Simulation summary

revTPSS predicts that CrMoRu (space group Imma) (remark: doubtful: it includes the strain energy of another functional's geometry) has a ΔH_mix relative to Cr₂Ru (Fd3̄m) and Mo₂Ru (Fd3̄m) of 34.31 meV per atom.